Calculated properties

Zr4RhIr2 intermetallic (R-3m)
functional: r2SCAN
calculated SOC-corrected band gap: 0.00 eV

Li4Ho3YS8 (lithium holmium yttrium sulfide) (R-3m)
functional: r2SCAN
in-plane electron effective mass m*ab: 0.47 mₑ
effective electron mass in the c direction: 0.59 mₑ